First-principles data

According to DFT (r2SCAN), CaIrGaSn in Cmc2₁, No. 36 has a Ca 3d partial density of states at the Fermi level per eV per Ca atom of 0.29, an Ir 5d partial density of states at the Fermi level per eV per Ir atom of 0.43, a Ga 4s partial density of states at the Fermi level per eV per Ga atom of 0.053, a Ga 4p partial density of states at the Fermi level per eV per Ga atom of 0.36, a Sn 5s partial density of states at the Fermi level per eV per Sn atom of 0.034 and a Sn 5p partial density of states at the Fermi level per eV per Sn atom of 0.34.

According to DFT (r2SCAN), TaIrZn in P-62m has an unscreened Drude ħω_p of 3.55 eV, a lowest principal unscreened plasma frequency of 3.01 eV, an energy of the lowest plasmon mode of 15.12 eV, a fraction of incident sunlight absorbed by an opaque specimen of 47 %, a fraction of daylight transmitted by a 10-nm-thick film of 18 % and a bandwidth of hyperbolic dispersion of 0.00 eV.